Computed values

Li<sub>2</sub>ScTlS<sub>2</sub>Se<sub>2</sub> in P1, -2.25% strain along the [010] axis, no transverse cell relaxation | GW (G0W0 from r²SCAN) | theoretical lowest direct bandgap: 3.344 eV
InHI in Immm | r2SCAN (remark: doubtful: it relaxed to a cell whose proportions differ from the given one's by over 8%) | theoretical lowest direct bandgap: 2.376 eV
SrCaHf2N4 in P4mm | HSE06 | theoretical lowest direct bandgap: 2.680 eV
alpha-bismuth trioxide, under an applied pressure of 15 GPa | DD-RSH-CAM | theoretical lowest direct bandgap: 3.355 eV; vs measured: Bi2O3 (β, tetragonal, P-421c) at ambient pressure: band gap = 2.58 eV